DFT results

When InSbS3 [Cmc2_1] (in the InSbSe3 lattice) is calculated with HSE06+D3(BJ), the calculated band gap Eg is 1.05 eV.

We ran HISS on K4SiGeP4 [I222] (-2% uniaxial strain along [001]) and found that its calculated band gap Eg is 2.13 eV.

We ran LAK on the Ca-Zr-Ir compound CaZr2Ir2 [I4/mmm] (biaxially strained by +1.5% in the (001) plane) and found that its calculated band gap Eg is 0.00 eV.

When ScRbPH [P6_3mc] is calculated with r2SCAN, the calculated band gap Eg is 2.28 eV.